First-principles data

HSE12s run on Au4Si (space group C2221), (001) surface, 7.8 Å film (remark: doubtful: it includes the strain energy of another functional's geometry) finished: surface energy γ = 0.9 J/m²
HSE06 run on RuCo3 (space group P-3m1) (remark: doubtful: it includes the strain energy of another functional's geometry) finished: enthalpy of formation = 0.0 eV per atom
HSE06+D3 run on monoclinic MgO6Sn4Zn (space group Cm), two-dimensional (2D) nanosheet, 2-layer finished: average electron effective mass = 0.91 mₑ
r2SCAN+D3(BJ) run on ZnIn2Se4 (space group P3m1), sheet, 1 layer finished: enthalpy of formation = -0.6 eV per atom
HSE06 run on trigonal CdSSeZn (space group P3m1), neutral vacancy on the selenium sublattice (site 1 of 4), relative to the pure elements, supercell of 48 atoms finished: E_form = 2.4 eV
PBEsol run on PdAuBi6 (space group R-3), (11-20) surface, 3.5 Å film (remark: doubtful) finished: density of electronic states g(E) within roughly 0.2 eV on either side of the Fermi level = 0.697 states/eV per atom
TM run on monoclinic Al2O6SrTi(010) slab (space group C2/c), 11.0 Å thin film finished: ionisation energy = 6.5 eV
PBEsol run on tetragonal LaNiSc2 (space group P4/mmm), cobalt atom occupying a nickel lattice site, site fraction 1/8 finished: ΔE_sub = 0.2 eV
PBEsol run on Ti3Nb2Ru5 (space group P-1), Hf substituting for Nb, 1 in 6 finished: ΔE_sub = -1.0 eV
r²SCAN run on tetragonal AlCo2Ir(110) slab (space group P4/mmm), 7.4 Å thin film finished: surface energy γ = 1.9 J/m²
r²SCAN run on orthorhombic BiF3(100) slab (space group Cmcm), 9.5 Å thin film finished: E_vac − E_CBM = 2.1 eV
r2SCAN+SOC run on TiNbZnSn (space group Pmmm), Pb substituting for Sn, 1 in 8 (remark: doubtful: it includes the strain energy of another functional's geometry) finished: ΔE_sub = 0.8 eV
r²SCAN run on trigonal In2Te(0001) slab (space group P-3m1), 22.1 Å thin film finished: surface energy γ = 0.3 J/m²
r²SCAN run on monoclinic Hg2MgSe3 (space group Cm) finished: mean atomic volume = 28 Å³ per atom
MACE-MPA-0 (machine-learned potential) run on monoclinic MoN6Ta2W3 (space group Cm), neutral tungsten antisite on the tantalum site (site 2 of 2), relative to the pure elements, supercell of 36 atoms finished: E_form = 1.6 eV
PET-OMat-S (machine-learned potential) run on rhombohedral Ca4N8TaZr3 (space group R-3m), tungsten atom occupying a zirconium lattice site, site fraction 1/6 finished: ΔE_sub = 3.5 eV
PBEsol run on wolframite-type O4ScTa (space group P2/c), aluminum atom occupying a scandium lattice site, site fraction 1/4 finished: ΔE_sub = 2.0 eV
r²SCAN run on MgHgSe2 (space group Pmn21) finished: mean atomic volume = 28 Å³ per atom
PBEsol run on orthorhombic Br3CdTl(001) slab (space group Pnma), 7.6 Å thin film finished: surface energy γ = 0.1 J/m²
r²SCAN run on trigonal As2In6N3P(10-10) slab (space group P31m), 17.3 Å thin film finished: surface energy γ = 0.1 J/m²
r2SCAN+D3(BJ)-ATM run on trigonal Cd6S4SeTe (space group P3m1), neutral vacancy on the cadmium sublattice (site 4 of 6), 36-atom supercell (remark: doubtful) finished: total spin magnetic moment of the cell = 0.378 μB, largest local spin magnetic moment μ_spin = 0.166 μB
HSE06 run on tetragonal B2Ta3(101) slab (space group P4/mbm), 4.3 Å thin film (remark: doubtful: it includes the strain energy of another functional's geometry) finished: surface energy γ = 3.9 J/m²
HSE06 run on tetragonal Mg4Sr5Zn(101) slab (space group P4/mmm), 8.0 Å thin film finished: calculated bandgap energy = 0.0 eV
r²SCAN run on Ca2Cu3Ga (space group P63/mmc), (10-10) surface, 4.6 Å film finished: density of electronic states g(E) within roughly 0.2 eV on either side of the Fermi level = 0.619 states/eV per atom